Computed values

| crystal | case | functional | remark | Bader charge of the reacting Rh atom at the transition state [e] | Bader charge of the reacting Mo atom at the transition state [e] | Bader charge of the reacting Cl atom at the transition state [e] |
|---|---|---|---|---|---|---|
| clean rhodium (111) surface | reaction MoCl4* → MoCl3* + Cl* (further dissociation; following MoCl5 → MoCl4* + Cl*; the grafted Mo is bonded to three Rh of the surface), 0.99 nm² surface cell | r2SCAN+rVV10 | r2SCAN+rVV10's magnetism here may be an artefact | 0.05 | 1.41 | -0.46 |